Simulation summary

When the (11-20) surface of FeCoSi4 [R-3m] (7.5 Å film) is calculated with PBE (remark: doubtful), the density of states within about 0.2 eV of the Fermi level is 0.635 states/eV per atom.
We ran PBEsol on CrTaO4 [Cmmm] and found that its density of states within about 0.2 eV of the Fermi level is 0.126 states/eV per atom, its spin polarisation near the Fermi level is 97.79 % and its largest spin moment on one atom is 2.331 μB.
When the (010) surface of BaN2 (barium diazenide) [C2/c] (8.7 Å film) is calculated with r2SCAN, the density of states within about 0.2 eV of the Fermi level is 0.545 states/eV per atom.
We ran PBE+D3(BJ) on a 2D form of Pt3Se5S [R3] (3 layers) (remark: doubtful) and found that its density of states within about 0.2 eV of the Fermi level is 0.154 states/eV per atom.
We ran LDA on a (010) film of CrAs (about 7 Å thick) and found that its density of states within about 0.2 eV of the Fermi level is 0.820 states/eV per atom, its spin polarisation near the Fermi level is 42.72 % and its largest spin moment on one atom is 2.585 μB.
When a 2D form of HfZrSe2Te2 [Cm] (2 layers) is calculated with LDA, the density of states within about 0.2 eV of the Fermi level is 0.219 states/eV per atom.
We ran PBE+D2 on hcp elemental ruthenium [P63/mmc] and found that its density of states within about 0.2 eV of the Fermi level is 0.839 states/eV per atom.
We ran LDA on MgNSe3 [R-3] and found that its density of states within about 0.2 eV of the Fermi level is 0.161 states/eV per atom.
We ran PBEsol+U on rock-salt nickelous oxide (remark: doubtful) and found that its density of states within about 0.2 eV of the Fermi level is 0.808 states/eV per atom and its mean Fermi velocity is 4.580 10⁵ m/s.
When W2Mo3 [C2/m] is calculated with LDA, the density of states within about 0.2 eV of the Fermi level is 0.588 states/eV per atom.
When a (100)-oriented Ni2CuSn surface [Ama2] (4.3 Å film) is calculated with PBE (remark: doubtful), the density of states within about 0.2 eV of the Fermi level is 0.660 states/eV per atom.
When a sheet of TaSnS4 [P2/m] (1 layer) is calculated with rev-vdW-DF2, the density of states within about 0.2 eV of the Fermi level is 0.418 states/eV per atom.
We ran revPBE+D3(BJ) on a (100)-oriented SrCdSi3 surface [I4mm] (9.3 Å film) (remark: doubtful) and found that its density of states within about 0.2 eV of the Fermi level is 0.508 states/eV per atom.
We ran PBEsol on a (110)-oriented TiNbSi4 surface [F222] (4.1 Å film) and found that its density of states within about 0.2 eV of the Fermi level is 0.641 states/eV per atom.
When the (10-10) surface of HfZr2N3 [P-3m1] (11.0 Å film) is calculated with LDA, the density of states within about 0.2 eV of the Fermi level is 0.375 states/eV per atom.
We ran r²SCAN+rVV10 on the (100) surface of CoPtGe2 [Pmn21] (3.6 Å film) and found that its density of states within about 0.2 eV of the Fermi level is 0.852 states/eV per atom.
When a 2D form of TaSnSe4 [P2/m] (2 layers) is calculated with PBE+D3(BJ), the density of states within about 0.2 eV of the Fermi level is 0.402 states/eV per atom.
We ran r2SCAN on Rb2SbCl6 [Fm-3m] and found that its density of states within about 0.2 eV of the Fermi level is 0.388 states/eV per atom.
We ran PBEsol on Ge5C3 [Cm] and found that its density of states within about 0.2 eV of the Fermi level is 0.122 states/eV per atom.
We ran PBE on the (111) surface of fluorite-type CoSi2 [Fm-3m] (12.3 Å film) and found that its density of states within about 0.2 eV of the Fermi level is 0.520 states/eV per atom.
When a (010)-oriented NaLiGa8 surface [C2/m] (8.4 Å film) is calculated with r²SCAN+D3(BJ)-ATM (remark: doubtful), the density of states within about 0.2 eV of the Fermi level is 0.243 states/eV per atom.
When WP (tungsten monophosphide) [P-6m2] is calculated with PBE, the density of states within about 0.2 eV of the Fermi level is 0.372 states/eV per atom and the mean Fermi velocity is 6.961 10⁵ m/s.
We ran LDA on YAlSi [Cmcm] and found that its density of states within about 0.2 eV of the Fermi level is 0.292 states/eV per atom.
We ran PW91 on a (0001)-oriented dhcp aluminium surface (16.4 Å film) and found that its density of states within about 0.2 eV of the Fermi level is 0.475 states/eV per atom.